First-principles data

crystal	space group	functional	result
NaBaSb	P-62m, hexagonal	r2SCAN+SOC	valence spin splitting 0.00 meV; conduction spin splitting 0.00 meV
beta-ZnP2	P21/c, monoclinic	r2SCAN+SOC	valence spin splitting 0.00 meV; valence spin splitting coefficient α 0.00 eV Å; conduction spin splitting 0.00 meV; conduction spin splitting coefficient α 0.00 eV Å
Rb2BaMgF6	P21/c, monoclinic	r2SCAN+SOC	valence spin splitting 0.00 meV; valence spin splitting coefficient α 0.00 eV Å; conduction spin splitting 0.00 meV; conduction spin splitting coefficient α 0.00 eV Å
Ba2H3I	P-3m1, trigonal	r2SCAN+SOC	valence spin splitting 0.00 meV; valence spin splitting coefficient α 0.00 eV Å; conduction spin splitting 0.00 meV; conduction spin splitting coefficient α 0.00 eV Å
BaCa2BiAs	P4mm, tetragonal	r2SCAN+SOC	valence spin splitting 0.00 meV; conduction spin splitting 6 meV; conduction spin splitting coefficient α 0.26 eV Å
Sr3Ga2As4	C2/c, monoclinic	r2SCAN+SOC	valence spin splitting 0.00 meV; valence spin splitting coefficient α 0.00 eV Å; conduction spin splitting 0.00 meV; conduction spin splitting coefficient α 0.00 eV Å
K2CdBiH	P21/m, monoclinic	r2SCAN+SOC	valence spin splitting 0.00 meV; valence spin splitting coefficient α 0.00 eV Å; conduction spin splitting 0.00 meV; conduction spin splitting coefficient α 0.00 eV Å
KTlF3	P-1	r2SCAN+SOC	valence spin splitting 0.00 meV; valence spin splitting coefficient α 0.00 eV Å; conduction spin splitting 0.00 meV; conduction spin splitting coefficient α 0.00 eV Å
LaMoN3	C2/c, monoclinic	r2SCAN+SOC	valence spin splitting 0.00 meV; valence spin splitting coefficient α 0.00 eV Å; conduction spin splitting 0.00 meV; conduction spin splitting coefficient α 0.00 eV Å
ZnC4N2H4I2	P21/m, monoclinic	r2SCAN+SOC	valence spin splitting 0.00 meV; valence spin splitting coefficient α 0.00 eV Å; conduction spin splitting 0.00 meV; conduction spin splitting coefficient α 0.00 eV Å
Li3PtRh3O8	R-3m, rhombohedral	r2SCAN+SOC	valence spin splitting 0.00 meV; valence spin splitting coefficient α 0.00 eV Å; conduction spin splitting 0.00 meV; conduction spin splitting coefficient α 0.00 eV Å
RbBa2(N3)5	P2/c, monoclinic	r2SCAN+SOC	valence spin splitting 0.00 meV; valence spin splitting coefficient α 0.00 eV Å; conduction spin splitting 0.00 meV; conduction spin splitting coefficient α 0.00 eV Å
Al5Sb3Se3	Pmm2, orthorhombic	r2SCAN+SOC	valence spin splitting 8 meV; valence spin splitting coefficient α 0.48 eV Å; conduction spin splitting 0.00 meV
PdIn6Ga2O8	Fm-3m, cubic	r2SCAN+SOC	valence spin splitting 0.00 meV; valence spin splitting coefficient α 0.00 eV Å; conduction spin splitting 0.00 meV; conduction spin splitting coefficient α 0.00 eV Å
CsNbSBr4	C2, monoclinic	r2SCAN+SOC	valence spin splitting 39 meV; conduction spin splitting 0.00 meV; conduction spin splitting coefficient α 0.07 eV Å
AgIO4	I41/a	r2SCAN+SOC	valence spin splitting 0.00 meV; valence spin splitting coefficient α 0.00 eV Å; conduction spin splitting 0.00 meV; conduction spin splitting coefficient α 0.00 eV Å
LiBaLuSe3	Cmcm	r2SCAN+SOC	valence spin splitting 0.00 meV; valence spin splitting coefficient α 0.00 eV Å; conduction spin splitting 0.00 meV; conduction spin splitting coefficient α 0.00 eV Å
K2PbTe3O12	R-3m, rhombohedral	r2SCAN+SOC	valence spin splitting 0.00 meV; valence spin splitting coefficient α 0.00 eV Å; conduction spin splitting 0.00 meV; conduction spin splitting coefficient α 0.00 eV Å
MgSi16O32	P2/m	r2SCAN+SOC	valence spin splitting 0.00 meV; valence spin splitting coefficient α 0.00 eV Å; conduction spin splitting 0.00 meV; conduction spin splitting coefficient α 0.00 eV Å
GaI3	P21/c	r2SCAN+SOC	valence spin splitting 0.00 meV; valence spin splitting coefficient α 0.00 eV Å; conduction spin splitting 0.00 meV; conduction spin splitting coefficient α 0.00 eV Å
RbKZn2Sb2	P-3m1, trigonal	r2SCAN+SOC	valence spin splitting 0.00 meV; valence spin splitting coefficient α 0.00 eV Å; conduction spin splitting 0.00 meV; conduction spin splitting coefficient α 0.00 eV Å
CuBe2GaSe4	I-42m	r2SCAN+SOC	valence spin splitting 1 meV; valence spin splitting coefficient α 0.09 eV Å; conduction spin splitting 0.00 meV
TlAlTiO4	Imm2, orthorhombic	r2SCAN+SOC	valence spin splitting 0.00 meV; conduction spin splitting 0.00 meV
SrCl2·2H2O	C2/c	r2SCAN+SOC	valence spin splitting 0.00 meV; valence spin splitting coefficient α 0.00 eV Å; conduction spin splitting 0.00 meV; conduction spin splitting coefficient α 0.00 eV Å